Simulation summary

| Compound | Space group | Case | Method | Surface energy [J/m2] |
|---|---|---|---|---|
| Ta-W-Mo compound Ta3WMo | C2/m, monoclinic | (010) slab, 4.5 Å thick film | DFT (r2SCAN) | 2.93 |